DFT results

bare InP(110), reaction Ti(NMe2)4 → Ti(NMe2)3* + NMe2* (dissociative adsorption), 1.47 nm² cell by r2SCAN+rVV10 (remark: the saddle covers only a later part of the step; the saddle may be that of another motion) => Bader atomic charge Q(In) of the reacting atom in the transition-state structure 1.11 e, Bader atomic charge Q(P) of the reacting atom in the transition-state structure -1.09 e, Bader atomic charge Q(Ti) of the reacting atom in the transition-state structure 1.99 e, Bader atomic charge Q(N) of the reacting atom in the transition-state structure -1.17 e